crystal  space group  case  functional  polycrystalline longitudinal sound velocity [km/s]  shear sound speed (polycrystalline) [km/s]  Debye temperature (elastic) [K]
Ba2CdWO6  #225  on the lattice of Ba2MnWO6  MACE-MPA-0 (machine-learned potential)  5.292  2.711  369.7
Ti6CrCo5  #65  -  PBEsol  6.247  3.063  438.9
ZrRuCoAl  #216  -  MACE-MPA-0 (machine-learned potential)  6.292  3.487  471.1
Sr2ScAuO6  #225  -  SevenNet-l3i5 (machine-learned potential)  5.864  3.206  447.6
ZrPd7  #225  at 3 GPa  GFN1-xTB (tight binding)  4.419  1.975  261.7
V6RuPd  #200  -  MACE-MPA-0 (machine-learned potential)  6.005  3.063  429.2
NbMo15  #221  -  PET-OMAD-S (machine-learned potential)  6.005  2.949  395.8
W2CrMn  #225  on the lattice of V2CrMn  MACE-MPA-0 (machine-learned potential)  6.511  2.909  424.4
GdAG (Gd3Al5O12)  -  on the lattice of Gd3Ga5O12  PET-OMat-S (machine-learned potential)  6.509  3.927  560.8
Co2TaAl  #123  on the lattice of Ti2TaAl  PBEsol  3.501  2.179  281.1
CoIrAl  #216  -  PET-OMat-S (machine-learned potential)  4.438  1.729  231.6
Fe3CoPtNi7  Pmmm  -  PBEsol  6.027  3.297  491.1
Ca2Pd6B  #225  -  PET-MAD-S 1.6 (machine-learned potential)  4.493  2.252  297.9
LiTiRhPb  F-43m  -  PET-OMat-S (machine-learned potential)  4.312  2.097  276.2
MoCr4In  #216  -  PET-OMat-S (machine-learned potential)  6.191  3.262  454.2
Fe3Pd4  #12  -  PBEsol  5.016  2.254  318.3
La2FeTe  #166  -  r2SCAN  3.182  1.522  161.1
Co2CuAl  P4/mmm  -  PBEsol  6.416  3.468  518.0
Co3AgAl4  #229  -  MACE-MPA-0 (machine-learned potential)  6.523  3.577  508.0
BaCa3O4  #221  -  SevenNet-l3i5 (machine-learned potential)  6.389  3.672  475.4
CoAg3  #221  -  PET-OMat-S (machine-learned potential)  3.648  1.627  215.1
Mo3Co3Ni2  #25  -  PBEsol  5.929  2.738  397.6
Al2PAs  #1  -  SevenNet-0 (machine-learned potential)  6.598  3.471  411.7
Ti6IrNi  Pm-3  -  SevenNet-l3i5 (machine-learned potential)  5.322  2.310  311.5